Calculations on Be on Ga's site next to Mn on Ga's site in wurtzite GaN [P63mc] (charge +1, spin 1, about Cs symmetry, nucleus: Ga with 4 N at 1.92 to 2.02 Å, 3.16 Å from the atom with the most spin, mean of 2 alike) with DD-PBE0 on HSE06 geometries (remark: the isotropic part lacks core polarization) yield an A_iso(⁶⁹Ga) of 33.6 MHz and a Ga-69 dipolar hyperfine constant A_dip (A∥ = A_iso + 2A_dip) of 2.16 MHz.